r2SCAN+rVV10 gives (Ca, Ti)-codoped w-GaN with Ca on 25% and Ti on 25% of cation sites (zero stress, one Ga24Ca12Ti12N48 special quasirandom structure (SQS), single-domain) (remark: not checked against measurements) a stiffness matrix element C11 of 229 GPa, a stiffness matrix element C12 of 126 GPa, a stiffness matrix element C13 of 112 GPa, a stiffness matrix element C33 of 193 GPa and a stiffness matrix element C44 of 64 GPa. DFT-LDA predicts that Pca2₁ HfO2 with Si on 3.12% and Ti on 3.12% of the cation sites (0 GPa, Hf30SiTiO64 quasirandom supercell, single configuration, single domain, 1-axis on the long axis, 3-axis on the polarization vector as defined from cubic fluorite) (remark: not checked against measurements) has a stiffness matrix element C11 of 362 GPa, a stiffness matrix element C22 of 389 GPa, a stiffness matrix element C33 of 396 GPa, a stiffness matrix element C23 of 134 GPa, a stiffness matrix element C13 of 114 GPa and a stiffness matrix element C12 of 134 GPa. r2SCAN+rVV10 gives wurtzite Ga0.75Sc0.25N doped with 4.17% La on the cation sites (zero stress, one Ga34Sc12La2N48 special quasirandom structure (SQS), single-domain) (remark: not checked against measurements) a stiffness matrix element C11 of 277 GPa, a stiffness matrix element C12 of 139 GPa, a stiffness matrix element C13 of 118 GPa, a stiffness matrix element C33 of 250 GPa and a stiffness matrix element C44 of 73 GPa. r2SCAN+rVV10 predicts that wurtzite GaN with Mg on 25% of the cation sites and Zr on 25% of the cation sites (stress-free, one quasi-random Ga24Mg12Zr12N48 cell, single domain) (remark: not checked against measurements) has a stiffness matrix element C11 of 252 GPa, a stiffness matrix element C12 of 130 GPa, a stiffness matrix element C13 of 116 GPa, a stiffness matrix element C33 of 173 GPa and a stiffness matrix element C44 of 75 GPa. r2SCAN+rVV10 predicts that polar orthorhombic (Pca21) HfO2 with Ti on 12.5% of the cation sites ((111) film at +2% biaxial strain, one quasi-random Hf28Ti4O64 cell, single domain, axis 1 the long one and 3 along the polarization as counted from fluorite) (remark: not checked against measurements) has a stiffness matrix element C11 of 127 GPa, a stiffness matrix element C22 of 343 GPa, a stiffness matrix element C33 of 347 GPa, a stiffness matrix element C23 of 80 GPa, a stiffness matrix element C13 of -7 GPa and a stiffness matrix element C12 of 22 GPa. DFT-LDA gives Pca2₁ ZrO2 with 6.25% Al on cation sites, compensated by vacancies on 1.56% of O sites ((001) thin film under -3% epitaxial strain, equal biaxial, one Zr30Al2O63 SQS supercell, single-domain, Cartesian 1 along the longest lattice vector of the polar cell, 3 along +P with fluorite as the zero of polarization) (remark: not checked against measurements) a stiffness matrix element C11 of 444 GPa, a stiffness matrix element C22 of 412 GPa, a stiffness matrix element C33 of 449 GPa, a stiffness matrix element C23 of 169 GPa, a stiffness matrix element C13 of 152 GPa and a stiffness matrix element C12 of 218 GPa. DFT-LDA gives Pca2₁ ZrO2 with 6.25% Ga on cation sites, compensated by vacancies on 1.56% of O sites ((111) thin film under +2% epitaxial strain, equal biaxial, one Zr30Ga2O63 SQS supercell, single-domain, Cartesian 1 along the longest lattice vector of the polar cell, 3 along +P with fluorite as the zero of polarization) (remark: not checked against measurements) a stiffness matrix element C11 of 300 GPa, a stiffness matrix element C22 of 362 GPa, a stiffness matrix element C33 of 378 GPa, a stiffness matrix element C23 of 124 GPa, a stiffness matrix element C13 of 96 GPa and a stiffness matrix element C12 of 116 GPa. r²SCAN gives polar orthorhombic (Pca21) ZrO2 with Ti on 6.25% of the cation sites ((111) thin film under -2% epitaxial strain, equal biaxial, one Zr30Ti2O64 SQS supercell, single-domain, Cartesian 1 along the longest lattice vector of the polar cell, 3 along +P with fluorite as the zero of polarization) (remark: not checked against measurements) a stiffness matrix element C11 of 386 GPa, a stiffness matrix element C22 of 390 GPa, a stiffness matrix element C33 of 374 GPa, a stiffness matrix element C23 of 126 GPa, a stiffness matrix element C13 of 113 GPa and a stiffness matrix element C12 of 153 GPa. DFT-LDA gives Pca2₁ Hf0.5Zr0.5O2 with 6.25% Ca on cation sites, compensated by vacancies on 3.12% of O sites ((001) thin film under -2% epitaxial strain, equal biaxial, one Hf15Zr15Ca2O62 SQS supercell, single-domain, Cartesian 1 along the longest lattice vector of the polar cell, 3 along +P with fluorite as the zero of polarization) (remark: not checked against measurements) a stiffness matrix element C11 of 372 GPa, a stiffness matrix element C22 of 379 GPa, a stiffness matrix element C33 of 417 GPa, a stiffness matrix element C23 of 155 GPa, a stiffness matrix element C13 of 154 GPa and a stiffness matrix element C12 of 218 GPa. GGA-PBEsol gives polar orthorhombic (Pca2_1) HfO2, La on 3.12% of cation sites, Al on 3.12% of cation sites, compensating O vacancies on 1.56% of O sites (0 GPa, Hf30LaAlO63 quasirandom supercell, single configuration, single domain, 1-axis on the long axis, 3-axis on the polarization vector as defined from cubic fluorite) (remark: not checked against measurements) a stiffness matrix element C11 of 358 GPa, a stiffness matrix element C22 of 352 GPa, a stiffness matrix element C33 of 349 GPa, a stiffness matrix element C23 of 112 GPa, a stiffness matrix element C13 of 103 GPa and a stiffness matrix element C12 of 135 GPa. r²SCAN gives (Li, In)-codoped w-ZnO with Li on 25% and In on 25% of cation sites (zero stress, one Zn24Li12In12O48 special quasirandom structure (SQS), single-domain) (remark: not checked against measurements) a stiffness matrix element C11 of 144 GPa, a stiffness matrix element C12 of 85 GPa, a stiffness matrix element C13 of 77 GPa, a stiffness matrix element C33 of 103 GPa and a stiffness matrix element C44 of 37 GPa. r²SCAN gives Pca2₁ ZrO2 with 3.12% Mg on cation sites, compensated by vacancies on 1.56% of O sites ((001) thin film under -1% epitaxial strain, equal biaxial, one Zr31MgO63 SQS supercell, single-domain, Cartesian 1 along the longest lattice vector of the polar cell, 3 along +P with fluorite as the zero of polarization) (remark: not checked against measurements) a stiffness matrix element C11 of 379 GPa, a stiffness matrix element C22 of 382 GPa, a stiffness matrix element C33 of 392 GPa, a stiffness matrix element C23 of 135 GPa, a stiffness matrix element C13 of 115 GPa and a stiffness matrix element C12 of 157 GPa. r²SCAN gives (In, Gd)-codoped w-AlN with In on 12.5% and Gd on 12.5% of cation sites (zero stress, one Al36In6Gd6N48 special quasirandom structure (SQS), single-domain) (remark: not checked against measurements) a stiffness matrix element C11 of 307 GPa, a stiffness matrix element C12 of 129 GPa, a stiffness matrix element C13 of 111 GPa, a stiffness matrix element C33 of 295 GPa and a stiffness matrix element C44 of 88 GPa. HSE predicts that polar Pca2₁ ZrO2 with cation-site Al and anion-site F fractions of 6.25% and 3.12% respectively (0 GPa, Zr30Al2O62F2 quasirandom supercell, single configuration, single domain, 1-axis on the long axis, 3-axis on the polarization vector as defined from cubic fluorite) (remark: not checked against measurements) has a stiffness matrix element C11 of 293 GPa, a stiffness matrix element C22 of 388 GPa, a stiffness matrix element C33 of 391 GPa, a stiffness matrix element C23 of 131 GPa, a stiffness matrix element C13 of 84 GPa and a stiffness matrix element C12 of 112 GPa. DFT-LDA gives polar orthorhombic (Pca21) HfO2 with Ce on 6.25% of the cation sites ((111) thin film under -1% epitaxial strain, equal biaxial, one Hf30Ce2O64 SQS supercell, single-domain, Cartesian 1 along the longest lattice vector of the polar cell, 3 along +P with fluorite as the zero of polarization) (remark: not checked against measurements) a stiffness matrix element C11 of 434 GPa, a stiffness matrix element C22 of 418 GPa, a stiffness matrix element C33 of 398 GPa, a stiffness matrix element C23 of 149 GPa, a stiffness matrix element C13 of 147 GPa and a stiffness matrix element C12 of 184 GPa. DFT-LDA gives wurtzite GaN with Yb on 8.33% of the cation sites (stress-free, one quasi-random Ga44Yb4N48 cell, single domain) (remark: not checked against measurements) a stiffness matrix element C11 of 330 GPa, a stiffness matrix element C12 of 139 GPa, a stiffness matrix element C13 of 113 GPa, a stiffness matrix element C33 of 341 GPa and a stiffness matrix element C44 of 87 GPa.